Calculations on MoSeTe [P-6m2] (-4.5% biaxial strain in the (0001) plane) with r2SCAN+D3(BJ) yield an energy difference ΔE with respect to the unstrained lattice of 60.20 meV per atom and a half-trace of the in-plane stress tensor (compression negative) of -10.14 GPa.
Calculations on alpha-AgAlO₂ (uniaxially strained by -3.6% along [0001]) with PBE yield an energy difference ΔE with respect to the unstrained lattice of 21.25 meV per atom and a uniaxial tensile stress (negative in compression) of -16.93 GPa.
With PBE+D3(BJ), we obtain for hexagonal La₂O₃ [P3̄m1] (+0.75% biaxial strain parallel to (0001)) an energy difference ΔE with respect to the unstrained lattice of 1.307 meV per atom and a half-trace of the in-plane stress tensor (compression negative) of 1.677 GPa.
Calculations on a sheet of S3 Sb2 (both in-plane lattice constants changed by -2%) with BLYP+D3 yield an energy difference ΔE with respect to the unstrained lattice of 3.164 meV per atom and a mean in-plane 2D stress (positive = tensile) of -0.944 N/m.
With r2SCAN, we obtain for Hf1 O4 W1 [Pc] (+4.5% shear, axes [001] and [010]) an energy difference ΔE with respect to the unstrained lattice of 8.401 meV per atom and a shearing stress of 5.477 GPa.
With SevenNet-l3i5 (machine-learned potential), we obtain for Cd1 Ge1 O6 Sn1 Zn1 [R3] (+5.4% shear, axes [0001] and [11̄00]) an energy difference ΔE with respect to the unstrained lattice of 2.286 meV per atom and a shearing stress of 1.145 GPa.
With PET-OMat-S (machine-learned potential), we obtain for Hf1 N3 Ti1 V1 [I4mm] (+2.4% biaxial (001) strain at constant perpendicular cell length) an energy difference ΔE with respect to the unstrained lattice of 22.30 meV per atom and a half-trace of the in-plane stress tensor (compression negative) of 13.48 GPa.
Calculations on ordered Sn₀.₂₅Ge₀.₃₇₅Si₀.₃₇₅ [Cm] (uniaxially strained by -1% along [100]) with PBEsol yield an energy difference ΔE with respect to the unstrained lattice of 1.030 meV per atom and a uniaxial tensile stress (negative in compression) of -1.286 GPa.
Calculations on 2H-AlN (-0.75% biaxial strain parallel to (0001)) with PBE+D4 yield an energy difference ΔE with respect to the unstrained lattice of 1.688 meV per atom and a half-trace of the in-plane stress tensor (compression negative) of -3.540 GPa.
Calculations on Al1 B3 N3 P1 [Cm] (+2% biaxial strain parallel to (001)) with PBEsol yield an energy difference ΔE with respect to the unstrained lattice of 8.664 meV per atom and a half-trace of the in-plane stress tensor (compression negative) of 7.018 GPa.
Calculations on SiO2 [P6222] (+3% biaxial strain in the (10-10) plane, other dimensions held) with PBE yield an energy difference ΔE with respect to the unstrained lattice of 22.75 meV per atom and a half-trace of the in-plane stress tensor (compression negative) of 8.266 GPa.
Calculations on Fe2 Mn1 [P3̄m1] (-3% biaxial (0001) strain at constant perpendicular cell length) with PBEsol (remark: doubtful) yield an energy difference ΔE with respect to the unstrained lattice of 39.39 meV per atom.